Computed values

Pb₃Ti₂O₇ (No. 139), electron transport by HSE06 + spin-orbit coupling → S at carrier concentration 1e+18 cm⁻³ and T = 300 K -565 μV K⁻¹, S at carrier concentration 1e+19 cm⁻³ and T = 300 K -366 μV K⁻¹, S at carrier concentration 1e+20 cm⁻³ and T = 300 K -170 μV K⁻¹, S at carrier concentration 1e+21 cm⁻³ and T = 300 K -48 μV K⁻¹